Compound; Space group; System; Theory; Remark; Result
chalcopyrite Ga0.5Al0.5As; -; -; HSE06; -; computed least direct gap 2.08 eV
Fe2CuLiS4; P-1, triclinic; -; r²SCAN; -; formation energy -0.70 eV/atom
V2FeNiLiO8; P1, triclinic; -; r²SCAN+U; -; computed band gap 2.56 eV
AgNaP2S6; P1, triclinic; -; HSE06; -; computed band gap 3.30 eV
CoCrO5P; C2/m, monoclinic; -; r²SCAN+U; -; "density 3.87 g/cm³; energy above competing phases 54 meV/atom"
CsCH3; P63mc, hexagonal; start: HSE06; G0W0 from HSE06; -; "least direct gap by G0W0 from HSE06 4.63 eV; excess of the least direct gap over the band gap by G0W0 from HSE06 0.08 eV"
cubic double perovskite RuCrSr2O6; -; transition: Curie; r²SCAN linear response, Monte Carlo; -; Curie temperature by linear response 595 K
bismuth vanadate (BiVO4); P21/m, monoclinic; spin polarisation off; PBE; -; computed band gap 2.11 eV
CrMn3O6; P1, triclinic; -; r²SCAN+U; -; computed least direct gap 0.95 eV
CaRu2B2; Fddd; -; r²SCAN; -; magnetic moment 0.00 μB/atom
Hf2CrRb2O6; C2/m, monoclinic; -; r²SCAN; the magnetic order is undecided; magnetic moment 0.36 μB/atom
V2LuB6; P6/mmm, hexagonal; -; r²SCAN; -; bulk modulus 250 GPa